Simulation summary

With vdW-DF2, we obtain for a (001) slab of SnTi2 (I4/mmm, No. 139) (film 13.5 angstroms in thickness) (remark: doubtful: it includes the strain energy of another functional's geometry) a specific surface energy of 2.6 J/m2.